| compound | space group | case | functional | result | experiment |
|---|---|---|---|---|---|
| Sb4Te3 | R-3m, #166 | iridium incorporated on the antimony sublattice (3-fold site), 1/16 substitution | DFT-r2SCAN | lattice constant a 4.307 Å; lattice constant c 41.84 Å; mean distance from the doped site to its 3 nearest neighbours 2.692 Å; change in volume per atom -4.036 % | - |
| hcp Ca | - | (0001) face, 12.8 Å thick film | DFT-r2SCAN | work function 3.1 eV | Ca (Fm-3m): work function 2.75 eV |
| Cu3LaS3 | R-3, #148 | - | HISS | calculated widest gap near the Fermi level 2.547 eV; calculated gap between filled and empty levels 2.547 eV | - |
| Ge2ZrF8 | C2/m, #12 | 2D form, 1 layer thick | DFT (LDA) | electron affinity 2.7 eV | - |